DFT results

Calculations on CoIr₃ (I4/mmm, no. 139) with r²SCAN-L yield a magnetic moment of 0.54 μB/atom.

With r2SCAN, we obtain for a Ge substitutional on Si in Ba₃Ga₃Si₂NbO₁₄ (P321, no. 150) (1 of 4 replaced) a calculated widest gap near the Fermi level of 4.060 eV and a calculated gap between filled and empty levels of 4.060 eV.

Calculations on Cu₄Rh₃ (I4/mmm, no. 139) with r2SCAN yield a volume of 12.5 Å³/atom.

With rev-vdW-DF2, we obtain for a W₂B₃(100) slab (Imm2, no. 44) (12.1 Å thick film) a work function of 5.31 eV.

Calculations on thortveitite-type scandium pyrosilicate with LDA yield a calculated widest gap near the Fermi level of 4.239 eV and a calculated gap between filled and empty levels of 4.239 eV.

Calculations on Ti₃N (R3̄c, no. 167) with PBEsol yield an elastic constant C33 of 290.6 GPa, an elastic constant C44 of 88.81 GPa, a Poisson's ratio (Hill average) of 0.281, a longitudinal speed of sound in a polycrystal of 7.598 km/s, a transverse speed of sound in a polycrystal of 4.190 km/s and an elastic Debye temperature of 584.9 K.

With PBEsol, we obtain for the (100) surface of LaGe (Cmcm) (6.8 Å film) a surface energy of 1.34 J/m2.

Calculations on FeScGe (I4/mmm, no. 139) with SevenNet-0 (machine-learned potential) (remark: doubtful: it relaxed to a cell whose proportions differ from the given one's by over 8%) yield a volume of 16.1 Å³/atom.